Computed values

Calculations on the (111) surface of Ni2B (space group Fm-3m) (8.3 Å film) with vdW-DF2 yield a near-Fermi-level density of states (DOS, window half-width ≈ 0.2 eV) of 0.334 states/eV per atom.